With DFT-r2SCAN, we obtain for rhombohedral TlLaO₂ in R3̄m a formation energy per atom of -2.44 eV per atom.
Calculations on Tl2Ta4O11 in C2221 with DFT-r2SCAN yield a formation energy per atom of -2.71 eV per atom.